Computed values

At the HISS level, a (11-20) film of KCuCl2 (about 10 Å thick (on the ordered crystal's own axes), with Rb for the outermost K) shows an electron affinity of 1.5 eV. According to GGA-PBEsol, the (010) surface of ordered Ga$_{0.4}$Al$_{0.6}$P$_{0.2}$As$_{0.8}$ (Imm2, No. 44) (t$_{film}$ = 8.0 Å) has an electron affinity of 4.3 eV. At the BEEF-vdW level, the (10-10) surface of zinc hexafluorostannate (R-3, No. 148) (t$_{film}$ = 7.6 Å) shows an electron affinity of 6.6 eV. At the GGA-PBEsol level, the (11-20) surface of CaHfN2 (R-3m) (11.4 Å film) shows an electron affinity of 2.5 eV. At the GGA-PBEsol level, the (010) surface of Na$_2$Li$_2$NpO$_5$ (Cm, No. 8) (t$_{film}$ = 4.5 Å) shows an electron affinity of 2.3 eV. At the r²SCAN level, the (100) surface of Cs2SnBrI3 (Immm) (8.6 Å film) shows an electron affinity of 3.1 eV. At the HSE12s level, the (110) surface of Cs5HF4 (I4/m) (6.7 Å film) shows an electron affinity of 0.6 eV. According to rVV10, a free-standing 2D crystal of PdTeO$_3$ (P2$_1$/m, No. 11) (layer number N = 1) has an electron affinity of 3.8 eV. According to GGA-PBEsol, the (001) surface of barite (barium sulfate) (t$_{film}$ = 7.1 Å) has an electron affinity of 1.4 eV. According to GGA-PBEsol, the (110) surface of strontium hexafluorogermanate (Fm-3m, No. 225) (t$_{film}$ = 14.9 Å) has an electron affinity of 3.1 eV. At the r²SCAN level, the (100) surface of KLi$_2$F$_3$ (I4/mmm, No. 139) (t$_{film}$ = 5.6 Å) shows an electron affinity of 0.6 eV. At the GGA-PBEsol level, the (001) surface of SrScAgTe$_3$ (P2$_1$/m, No. 11) (t$_{film}$ = 9.5 Å) shows an electron affinity of 4.2 eV. At the GGA-PBEsol level, the (11-20) surface of Pb2CdSeTe2 (P3m1) (10.9 Å film) shows an electron affinity of 3.9 eV. At the LDA+U level, the (110) surface of VGaO$_3$ (Cmcm, No. 63) (t$_{film}$ = 9.0 Å) (remark: not the ground state) shows an electron affinity of 4.7 eV. At the HSE03 level, the (010) surface of Pb$_3$SnS$_4$ (C2/m, No. 12) (t$_{film}$ = 8.3 Å) shows an electron affinity of 3.2 eV. At the rMS-RPBEl level, the (100) surface of HgZnTe2 (Pna21) (11.5 Å film) shows an electron affinity of 4.0 eV.